Calculated properties

## Si vacancy near the pseudomorphic Si₀.₇₅Ge₀.₂₅/Si(001) interface, depth 4.8 Å in Si (interface 1), site coordinated by 4 Si
HSE06 hybrid DFT results
remark: one site in one model; this method missed its lab check
defect transition level above the valence band of Si₀.₇₅Ge₀.₂₅ for charge 0 → -1, without lattice relaxation after the transition: 0.69 eV
E_relax after vertical transition (0 → -1): 0.22 eV
defect transition level above the valence band of Si₀.₇₅Ge₀.₂₅ for charge -1 → 0, without lattice relaxation after the transition: 0.32 eV
E_relax after vertical transition (-1 → 0): 0.15 eV
mass-weighted displacement ΔQ between charge states 0 and -1: 3.5 amu^½ Å

## near-interface Si vacancy in SiO₂/Si₀.₇₅Ge₀.₂₅(110) with the Si₀.₇₅Ge₀.₂₅ strained to match Si, 4.5 Å from interface 2 on the Si₀.₇₅Ge₀.₂₅ side, at a site with 1 Ge and 3 Si nearest neighbours
HSE06 hybrid DFT results
remark: one site in one model; a broken-symmetry spin state; this method missed its lab check; includes rebonding
defect transition level above the valence band of Si₀.₇₅Ge₀.₂₅ for charge 0 → -1, without lattice relaxation after the transition: 0.69 eV
E_relax after vertical transition (0 → -1): 0.27 eV
defect transition level above the valence band of Si₀.₇₅Ge₀.₂₅ for charge -1 → 0, without lattice relaxation after the transition: 0.13 eV
E_relax after vertical transition (-1 → 0): 0.30 eV
mass-weighted displacement ΔQ between charge states 0 and -1: 2.5 amu^½ Å